Simulation summary

* TaNb<sub>2</sub>WSe<sub>8</sub> [P-6m2]: rev-vdW-DF2 volume per atom 21.8 A^3/atom
* In<sub>3</sub>Se<sub>2</sub>S [P3m1]: PET-OMat-S+D3(BJ) (machine-learned potential) volume per atom 28.2 A^3/atom
* CeRuBiO [P4/nmm]: MS1 volume per atom 20.0 A^3/atom
* PrIrSi [P4/nmm]: PBEsol volume per atom 19.2 A^3/atom
* HfW<sub>2</sub>AlC<sub>2</sub> [P6<sub>3</sub>/mmc]: r²SCAN volume per atom 12.9 A^3/atom
* ordered PtS<sub>1.6</sub>Se<sub>0.4</sub> [P-3m1], [1-100] axis strained uniaxially by +2%: HSE06+D3 volume per atom 19.1 A^3/atom
* Sr6SSe3Te2 [C2/m]: r²SCAN volume per atom 32.7 A^3/atom
* La<sub>2</sub>RhIn<sub>4</sub>Ge<sub>2</sub> [I4/mmm]: MACE-MPA-0 (machine-learned potential) volume per atom 24.9 A^3/atom
* Ti2InGe [P4/mmm]: vdW-DF2 volume per atom 18.9 A^3/atom
* AlIn<sub>2</sub>Se<sub>3</sub> [P1], [010] axis strained uniaxially by +2.4%: r2SCAN+D3(BJ) volume per atom 28.2 A^3/atom
* Cs<sub>2</sub>NiTeO<sub>6</sub> [P-3m1], 12 GPa: r²SCAN volume per atom 14.8 A^3/atom
* SrCuIn<sub>3</sub> [I4mm]: PBEsol volume per atom 24.2 A^3/atom
* CdGa<sub>4</sub>Bi<sub>4</sub>Se [R3m], 6 GPa: PET-OMat-S (machine-learned potential) volume per atom 29.2 A^3/atom
* C8H6N2O2Se4 [P-1], +1.6% biaxial strain in the (100) plane: r2SCAN+D3(BJ) volume per atom 13.3 A^3/atom
* Ag2CuIn [P3m1], at 4 GPa: PET-MAD-S 1.6 (machine-learned potential) volume per atom 16.7 A^3/atom
* TaCrW<sub>2</sub>C<sub>3</sub> [R3m], 12 GPa: PET-MAD-S 1.6 (machine-learned potential) volume per atom 10.5 A^3/atom
* HfTaTeSSe2 [C2/m], +1.6% biaxial strain in the (010) plane: r2SCAN+D3(BJ) volume per atom 25.2 A^3/atom
* Hf2TiCrN4 [Imma], Imma order with 46% unlike pairs: MACE-MPA-0 (machine-learned potential) volume per atom 10.4 A^3/atom
* K<sub>2</sub>Ca<sub>2</sub>SbBi [P4mm]: LDA volume per atom 36.7 A^3/atom
* Nb<sub>3</sub>AlN<sub>2</sub> [P6<sub>3</sub>/mmc], under biaxial strain of -2% in the (0001) plane: HSE06 volume per atom 12.8 A^3/atom
* Ga3Al2N4Sb [Cm], +1% biaxial strain in the (001) plane: PBEsol volume per atom 13.4 A^3/atom
* Zr5SSe9 [P3m1], -1% biaxial strain in the (0001) plane: HSE06+D3 volume per atom 25.3 A^3/atom
* InGa<sub>4</sub>Al<sub>2</sub>N<sub>7</sub> [R3m]: MACE-MPA-0 (machine-learned potential) volume per atom 11.9 A^3/atom
* RbAgPtF<sub>6</sub> [P312]: PET-MAD-S 1.6 (machine-learned potential) volume per atom 19.5 A^3/atom